DFT results

formula & space group & case & theory & result \\
\hline
Ge$_{2}$Li$_{2}$O$_{6}$Zn & P2 & - & RPBE & mean atomic volume 15 Å³/atom \\
BiNbO$_{6}$Sn$_{2}$ & R3 & atomically thin sheet, 1 layer & r2SCAN+rVV10 & m$_{e}$* 8.33 mₑ \\
GeSi$_{3}$TiZr(100) slab & C2 & 4.3 Å film & PBEsol & electron work function 4.2 eV \\
N$_{3}$Nb$_{2}$V & Pmn2$_{1}$ & - & PET-MAD-S 1.6 (machine-learned potential) & mean atomic volume 10 Å³/atom \\